Calculated properties

* P63/mmc TaS2(0001) on I-42d CdSiAs2(110): r²SCAN+rVV10 (remark: this method failed a lab check: work of separation) interface separation energy 0.28 J m-2
* Ti3Al(0001)/As(0001) junction: r²SCAN+rVV10 interface separation energy 2.35 J m-2, shortest distance across the interface 2.41 angstrom, Φ(film) − Φ(substrate) -0.09 eV
* TaC(100)/cubic HfO2(111) junction: r²SCAN+rVV10 (remark: this method failed a lab check: work of separation) interface separation energy 1.38 J m-2
* TiO2(112) [I4_1/amd]/SiGe(110) junction: r²SCAN+rVV10 interface separation energy 1.21 J m-2, shortest distance across the interface 1.65 angstrom, interface dipole (ID) 0.28 eV
* P42/mnm RuO2(100) on P4/nmm WO3(001): r²SCAN+rVV10 (remark: this method failed a lab check: work of separation) interface separation energy 0.65 J m-2
* triclinic HfZrO4(101) [baddeleyite (-101)]/ZnTe(110) junction: r²SCAN+rVV10 interface separation energy 0.71 J m-2, shortest distance across the interface 1.86 angstrom, interface dipole (ID) -0.65 eV
* XeIF7(112)/cubic CdS(110) junction: r²SCAN+rVV10 interface separation energy 0.26 J m-2, shortest distance across the interface 2.53 angstrom, interface dipole (ID) -0.19 eV
* LuMg(100)/InN(10-10) junction: r²SCAN+rVV10 (remark: this method failed a lab check: work of separation) interface separation energy 3.20 J m-2
* NbSe2(0001)/LiO(0001) junction: r²SCAN+rVV10 (remark: this method failed a lab check: work of separation) interface separation energy 0.63 J m-2
* BaCu2O2(001)/LaCuOSe(102) junction: r²SCAN+rVV10 interface separation energy 1.17 J m-2, shortest distance across the interface 1.89 angstrom, interface dipole (ID) -1.88 eV
* MnSb(10-10)/HfRu(110) junction: r²SCAN+rVV10 interface separation energy 2.41 J m-2, shortest distance across the interface 2.58 angstrom, Φ(film) − Φ(substrate) 0.27 eV
* NiF2(100)/TiO2(101) [I4_1/amd] junction: r²SCAN+rVV10 interface separation energy 0.85 J m-2, shortest distance across the interface 1.91 angstrom, interface dipole (ID) 0.44 eV
* SrN2O6(110)/Ga2Te5(101) junction: r²SCAN+rVV10 interface separation energy 0.18 J m-2, shortest distance across the interface 2.17 angstrom, interface dipole (ID) -0.46 eV
* monoclinic tungsten trioxide-structured WO3(001) covered by Pt3Sn(111): r²SCAN+rVV10 (remark: this method failed a lab check: a work of adhesion's change between two substrates) work of interfacial separation per unit area 0.57 J m-2, effective work of adhesion min(W_sep, 2γ_metal) 0.57 J m-2, Young's contact angle 132 degrees
* ZrTe5(010)/Mo2GaC(0001) junction: r²SCAN+rVV10 interface separation energy 1.96 J m-2, shortest distance across the interface 2.60 angstrom, Φ(film) − Φ(substrate) -0.11 eV
* Sr4P2O(001)/MgO(100) junction: r²SCAN+rVV10 interface separation energy 0.53 J m-2, shortest distance across the interface 2.65 angstrom, interface dipole (ID) 0.15 eV
* SrBi2Ta2O9(100)/Ag2ZnSnS4(001) junction: r²SCAN+rVV10 interface separation energy 0.51 J m-2, shortest distance across the interface 2.49 angstrom, interface dipole (ID) 0.28 eV
* Os(10-10)/TiTc(100) junction: r²SCAN+rVV10 interface separation energy 5.91 J m-2, shortest distance across the interface 2.36 angstrom, Φ(film) − Φ(substrate) 0.87 eV
* HfSiS(001)/RuO2(110) junction: r²SCAN+rVV10 interface separation energy 0.75 J m-2, shortest distance across the interface 1.65 angstrom, Φ(film) − Φ(substrate) -0.74 eV
* Ni2Si(100)/Y2SiO5(20-1) junction: r²SCAN+rVV10 (remark: this method failed a lab check: work of separation) interface separation energy 1.16 J m-2
* Amm2 BaTiO3(100) on P42/mnm GeO2(100): r²SCAN+rVV10 interface separation energy 1.17 J m-2, shortest distance across the interface 1.81 angstrom, interface dipole (ID) -1.35 eV
* FePt(100)/Ag2O3(110) junction: r²SCAN+rVV10 (remark: this method failed a lab check: work of separation) interface separation energy 5.31 J m-2
* TiSi2(111) [Fddd]/TaRu(101) junction: r²SCAN+rVV10 interface separation energy 3.69 J m-2, shortest distance across the interface 2.30 angstrom, Φ(film) − Φ(substrate) -0.02 eV
* MnIr(112)/Sr2B2O5(001) junction: r²SCAN+rVV10 (remark: this method failed a lab check: work of separation) interface separation energy 1.58 J m-2